Task: estimate the r²SCAN+rVV10 result for TlAmS₂ [R3̄m, no. 166].
Answer: abs. cross section per particle volume (small sphere in water, 400–700 nm) 8.5 μm²/μm³ and abs. cross section per particle volume (small sphere in water, 700–1350 nm) 3.0 μm²/μm³

Task: estimate the DFT-HSE06 result for SrVMnP₂ [I4̄m2, no. 119].
Answer: calculated band gap in one spin channel 1.17 eV

Q: What does DFT-r2SCAN give for Ba2PdPt3Ge4 [P-4m2]?
A: The abs. cross section per particle volume (small sphere in water, 400–700 nm) is 29 μm²/μm³ and the abs. cross section per particle volume (small sphere in water, 700–1350 nm) is 5.2 μm²/μm³.

Q: What does DFT-r2SCAN give for Sc₂PaIO₈ [Cmmm, no. 65]?
A: The average volume per atom is 13 Å^3/atom.

Task: estimate the r²SCAN+rVV10 result for Y₂FeB [R3m, no. 160].
Answer: ρλ along the worst axis 42.8 ×10⁻¹⁶ Ω m² and current spin polarization 73 %

Q: What does r²SCAN+rVV10 give for C8H12CuN18O6 [P-1]?
A: The calculated Eg is 1.6 eV.

Task: estimate the r²SCAN+rVV10 result for GaTa₄Te₆Se₂ [Imm2, no. 44].
Answer: enthalpy of formation -0.6 eV atom⁻¹

Task: estimate the DFT-r2SCAN result for CaCu₄In₈ [I4/mmm, no. 139].
Answer: reflectivity at 450 nm 78 %, reflectivity at 550 nm 76 %, reflectivity at 633 nm 77 % and reflectivity at 650 nm 77 %

Q: What does DFT-r2SCAN give for TaNb₆Ge [R3̄m, no. 166]?
A: The real part ε1 of the complex permittivity for 633 nm light is -8.7 and the dielectric loss factor ε″ at 633 nm wavelength is 24.

Task: estimate the DFT-r2SCAN result for TbNiB₄ [I4/mmm, no. 139].
Answer: closest B–B contact distance 1.68 Å, nearest-neighbour bond length d(Ni–B) 2.07 Å and nearest-neighbour bond length d(Tb–B) 2.76 Å

Task: estimate the DFT-r2SCAN result for RbZnRhF₆ [Imma, no. 74].
Answer: mh* along b 2.2 m_e, hole effective mass along the a axis 17 m_e and c-axis hole mass mh,c 41 m_e

Q: What does r²SCAN + spin-orbit coupling give for C₆H₄N₂S₄ [P2₁/c, no. 14]?
A: The energy separation of the spin-split valence bands is 0.00 meV, the spin-splitting parameter α of the valence band is 0.00 eV Å, the conduction-band spin splitting is 0.00 meV and the conduction-band spin-splitting coefficient α is 0.00 eV Å.

Task: estimate the DFT-r2SCAN result for ScWMo [Imma, no. 74].
Answer: C11 256 GPa, C12 127 GPa, C13 144 GPa, C22 278 GPa, C23 146 GPa and C33 248 GPa

Q: What does DFT-r2SCAN give for MgMnRh₂C [P4/mmm, no. 123]?
A: The interband ε2 at 0.5 eV is 23, the interband ε2 at 0.75 eV is 24, the interband ε2 at 1 eV is 24, the interband ε2 at 1.25 eV is 22, the interband ε2 at 1.5 eV is 20 and the interband ε2 at 2 eV is 21.

Q: What does DFT-r2SCAN give for TiTaInC [P3̄m1, no. 164]?
A: The reflectivity at 450 nm is 45 %, the reflectivity at 550 nm is 49 %, the reflectivity at 633 nm is 48 % and the reflectivity at 650 nm is 49 %.

Task: estimate the DFT-r2SCAN result for Sc12Cu5In [Immm].
Answer: average volume per atom 21 Å^3/atom